DFT results

rev-vdW-DF2//r2SCAN+rVV10 predicts that the reaction Ru(tmm)(CO)3 → Ru(tmm)(CO)2* + CO* (Ru(tmm)(CO)3 = tricarbonyl(trimethylenemethane)ruthenium) at a full inhibitor layer of benzaldehyde (bound by benzaldehyde → C7H5O* + ½ H2; 2.5 per nm²) on bare ruthenium(0001) (1.57 nm² supercell) (remark: not checked against measurements; a spectator ligand has slipped on or left its metal; other bonds change too; the inhibitors move aside, over an unknown barrier) has a ΔE_rxn (separated reactants → adsorbed products) of 0.68 eV.
optB88-vdW//rev-vdW-DF2 gives decomposition of adsorbed CH2CH to adsorbed CH2 and adsorbed CH on the Mo(321) surface (remark: not checked against measurements) a ΔE_rxn (species adsorbed separately) of -0.11 eV.